DFT results

HSE06+SOC gives the InAlAs (In fraction 0.0625)/GaAs interface, pseudomorphic on GaAs(001) an electron barrier from the first layer into the second of -0.116 eV, a hole barrier from the first layer into the second of -0.503 eV, a computed first layer's gap of 1.92 eV and a computed second layer's gap of 1.30 eV.